First-principles data

| Crystal | Case | Theory | Result |
|---|---|---|---|
| homogeneous gas-phase silylation step ScCl3 + SiH2Cl2 → Sc(SiHCl2)Cl2 + HCl | - | ωB97X-D3(BJ) | new Sc–Si bond length in the first product 2.62 angstrom; Mayer bond order (MBO) of the newly formed Sc–Si bond in the first product 0.72; Hirshfeld atomic charge of scandium in product 1 0.49 e; H-Cl bond length in the second product (bond formed by the reaction) 1.28 angstrom; H-Cl Mayer BO (bond formed, product 2) 0.99 |
| gaseous Sc(SiH3)Cl2⁻ | doublet, anion of: dichloro(silyl)scandium | ωB97X-D3(BJ) | r(Sc-Si) 2.800 angstrom; center–ligand internuclear distance R(Sc–Cl) 2.395 angstrom; ∠Cl–Sc–Cl 124 °; Cl–Sc–Si interatomic angle 118 ° |
| gas-phase silylation ScCp3 + SiH4 → Sc(SiH3)Cp2 + CpH | - | ωB97X-D3(BJ) | new Sc–Si bond length in the first product 2.69 angstrom; Mayer bond order (MBO) of the newly formed Sc–Si bond in the first product 0.87; Hirshfeld atomic charge of scandium in product 1 0.39 e; H-C bond length in the second product (bond formed by the reaction) 1.11 angstrom; H-C Mayer BO (bond formed, product 2) 0.92 |